thermal ALD of NiSi on Ni/Si-terminated NiSi(010) (axes b < a < c) from Ni(CH2CHCH2)Cp, then Si2Cl6, then H2 (doses: 10 Pa for 2 s then 100 Pa for 10 s then 100 Pa for 10 s, with 5 s purges) was studied in a mean-field microkinetic model on optB88-vdW//rev-vdW-DF2 (worse than guessing on published processes) (remark: this model missed its lab check; growth from the precursor alone may be false; the precursor already loosens a ligand as it lands; the model has no sink for the precursor's carbon, so any that stays limits growth; saturation is unsure, as dense layers rebuild the surface; self-limited growth, off the film's composition, with solid C favoured), where its net Ni gain per ALD cycle at a substrate temperature of 100 °C equals 0.40 atoms/nm², its net Si gain per ALD cycle at a substrate temperature of 100 °C equals 0.00 atoms/nm², its net Ni gain per ALD cycle at a substrate temperature of 300 °C equals 2.1 atoms/nm² and its net Si gain per ALD cycle at a substrate temperature of 300 °C equals 0.013 atoms/nm².
Within binary-encounter-Bethe (BEB) theory on G0W0 levels//ωB97X-D3(BJ), gaseous Si5H12 (name: neopentasilane) (remark: not checked against measurements) is found to have a Maxwellian EII rate coefficient at kT_e = 2 eV of 7.1e-16 m³/s, a Maxwellian EII rate coefficient at kT_e = 3 eV of 6e-15 m³/s, a Maxwellian EII rate coefficient at kT_e = 5 eV of 3.8e-14 m³/s and a Maxwellian EII rate coefficient at kT_e = 10 eV of 1.9e-13 m³/s.
Within rev-vdW-DF2, the reaction Si2H6* → 2 SiH3* on Ru/Si-terminated CsCl-type RuSi(110) precovered with 6.2 CO per nm² (supercell area of 0.97 nm²) is found to have a silicon–silicon distance in the transition structure (bond being broken) of 3.11 angstrom, a magnitude of the TS imaginary frequency with the slab atoms held fixed of 57 cm⁻¹, a net QTAIM charge on the adsorbate in the transition state of 0.27 e and a zero-point energy contribution to the forward activation barrier of -0.01 eV.
Within HSE06, the point defect La_{Al} in Ga₃AlP₄ (P-43m) (atomically ordered alloy) (remark: a charge may not be stable) is found to have a q_max (stable charge states) of 1 e and a lowest stable charge state q of 0.00 e.
Within transition-state theory on rev-vdW-DF2//r2SCAN+rVV10, the reaction O-ZnCl* + H → O-Zn* + HCl (ligand's removal by a hydrogen atom; following O-H* + ZnCl2 → O-ZnCl* + HCl; the grafted Zn is bonded to one O and one OH of the surface) on hydroxylated α-cristobalite SiO₂(101) with 4.9 single silanols per nm² (1.63 nm² supercell) (remark: not checked against measurements) is found to have a log10 of the reaction rate per free site in s⁻¹ from the gas at 1 Torr and 100 °C of 3.3, a log10 of the reaction rate per free site in s⁻¹ from the gas at 1 Torr and 200 °C of 3.8, a log10 of the reaction rate per free site in s⁻¹ from the gas at 1 Torr and 300 °C of 4.1 and a log10 of the reaction rate per free site in s⁻¹ from the gas at 1 Torr and 400 °C of 4.3.
Within RPBE on rescaled r2SCAN geometries, the point defect Fᵢ in RuO₂ (ruthenium dioxide) (P4₂/mnm) (a further low-energy position, F adjacent to 1 Ru and 6 O, 1.47 Å off the closest undisplaced O site) (remark: not checked against measurements; run without spin, though r2SCAN would give the crystal moments) is found to have a relative energy E_rel with respect to the site most favoured by r2SCAN (F with 3 Ru and 4 O neighbours, host O pushed off its lattice site, no zero-point correction) of 0.11 eV.
Within r2SCAN, a Zn atom (bonded to 4 O; 2.81 Å from the defect) at an O vacancy (charge +2; the missing O was bonded to 3 In and 1 Zn; nearest metals In at 2.1 Å, In at 2.4 Å, In at 2.7 Å, Zn at 2.8 Å and Zn at 3.4 Å) in a-InGaZnO (In:Ga:Zn = 2:1:3) (remark: not checked against measurements; a learned potential made the glass; includes a lasting rearrangement of the glass; without the cell's charged background, about 0.2 eV higher per unit of positive charge; with the core hole its sign may differ) is found to have an initial-state chemical shift of the Zn 1s binding energy from its mean in the defect-free film of 0.17 eV and an initial-state ΔBE(Zn 1s) vs. the same atom without the defect of -0.13 eV.
the reaction Al(CH3)3* → Al(CH3)2* + CH3* on Al/Ru-terminated RuAl(110) was studied in harmonic transition-state theory on rev-vdW-DF2 (remark: this method missed its lab check on barriers; further bonds break past the saddle), where its log10 of the forward rate constant in s⁻¹ at 200 °C equals 11.5, its log10 of the forward rate constant in s⁻¹ at 300 °C equals 11.6, its log10 of the forward rate constant in s⁻¹ at 400 °C equals 11.7, its base-10 logarithm of the per-site reverse rate constant in s⁻¹ at 300 °C and unit coverages equals 7.7 and its base-10 logarithm of the reactive sticking coefficient at 300 °C equals 0.0.
Within r2SCAN, N trapped at a vacancy of Si in TaSi2 (P6222) (N next to 1 Si and 2 Ta, including the vacancy's formation, N taken from NH3 with release of H2, removed Si referred to the pure element) (remark: not checked against measurements) is found to have a solution energy E_sol excluding zero-point energy of 3.53 eV and a ZPE-corrected solution energy of 3.10 eV.
Within LDA, polar orthorhombic (Pca21) ZrO2 with Sn on 6.25% of the cation sites ((111) film at 0% biaxial strain, one quasi-random Zr30Sn2O64 cell, uniform polarization reversal through the tetragonal structure) (remark: not checked against measurements) is found to have a transition-state energy for polarization switching, relative to the initial polar state of 36.5 meV per formula unit, an energy of the switched state relative to the initial state, with the dopant sites unchanged of 0.8 meV per formula unit and a spontaneous polarisation along c, taken as half the switched charge of 55.0 μC/cm².
Within LAK on r2SCAN geometries, an O atom (bonded to 2 In and 1 Zn; 2.92 Å from the defect) at interstitial H (charge -1; as a hydroxyl; nearest metals Zn at 2.4 Å, In at 2.5 Å, Zn at 2.6 Å, Zn at 3.0 Å and In at 3.0 Å) in a-InGaZnO (In:Ga:Zn = 2:1:2) (remark: such values missed their lab check; a learned potential made the glass; it may ionize in a larger cell; metals trap two of the electrons, and in HSE06 such forms are almost never as stable as charge +1; includes a lasting rearrangement of the glass) is found to have a ¹⁷O NMR quadrupolar coupling parameter C_Q of -2.62 MHz.
CF₂ on the fully C–H terminated 4H-SiC(000-1) surface (coverage 1.02 per nm², reacted: CHF2 (with H from the surface, on C)) was studied in r2SCAN+rVV10 (remark: not checked against measurements; other products may be lower), where its reactive adsorption energy from the gas (negative if exothermic) equals -2.79 eV.
the reaction CoCp(CO)2* → CoCp(CO)* + CO* on Co/Si-terminated CoSi(100) precovered with 6.4 Cl per nm² (supercell area of 1.56 nm²) was studied in optB88-vdW//rev-vdW-DF2 (remark: the same calculation in rev-vdW-DF2 missed its lab check on clean surfaces' barriers; the barrier may be too high, as the path starts above the reactants' lowest state; any barrier to entering the layer is left out), where its saddle-point energy with respect to the gaseous reactant equals -0.38 eV.
Within HSE06 on r2SCAN geometries, an O atom (bonded to 1 In, 1 Ga and 1 Zn; 2.93 Å from the defect) at interstitial H (charge -1; as a hydroxyl; nearest metals Ga at 2.3 Å, Ga at 2.4 Å, In at 2.7 Å, In at 2.8 Å and In at 3.0 Å) in a-InGaZnO (In:Ga:Zn = 2:3:1) (remark: such values missed their lab check; a learned potential made the glass; metals trap two of the electrons, and in HSE06 such forms are almost never as stable as charge +1; includes a lasting rearrangement of the glass) is found to have a ¹⁷O NMR quadrupolar coupling parameter C_Q of 5.17 MHz.
Within RPBE on r2SCAN geometries, the point defect Ni_{Hf} in HfC (hafnium carbide) (Fm-3m) (chemical-potential range limited by precipitation of the pure elements or by vacancies forming spontaneously, without other compounds as competing phases) (remark: not checked against measurements) is found to have a heat of solution of bulk nickel at the Hf-rich limit of 4.85 eV and a heat of solution of bulk nickel at the C-rich limit of 3.73 eV.
α-Ga2O3 (R-3c) with Mo on 3.12% of the Ga sites (1.3×10²¹ cm⁻³) (periodic array of neutral dopants, at the undoped r2SCAN lattice, no spin-orbit coupling) was studied in HSE06 on r2SCAN geometries (remark: not checked against measurements; other states lie between the host-like edges), where its calculated change in Eg with doping (host-like valence edge to host-like conduction edge) equals 0.136 eV and its calculated HOMO–LUMO gap of the doped supercell over the sampled k-points equals 1.894 eV.